Calculated properties

GeSi3 in Cmcm, B at the Si position (next to 1 Ge and 3 Si), on 1 of 24 sublattice sites by PBEsol => lattice constant a 7.702 angstrom, cell parameter along the b axis 10.87 angstrom, lattice constant c 3.832 angstrom, average distance from the dopant site to its 4 nearest neighbors 2.083 angstrom, atomic volume change ΔΩ/Ω_0 -2.836 %
(110)-oriented CsCl-type IrAl surface, slab thickness = 12.7 Å by PW91 (remark: doubtful: it includes the strain energy of another functional's geometry) => specific surface energy 1.64 J/m^2
(11-20)-oriented Al2NP surface in P3m1, slab thickness = 7.0 Å by PBE => average distance from each atom to its closest neighbor 1.972 angstrom, film thickness measured between the outermost atomic centers 6.387 angstrom, minimum distance between any two atoms 1.816 angstrom
titania, (110) slab, ~10 Å thick, outermost O replaced by Se by LDA => workfunction 5.63 eV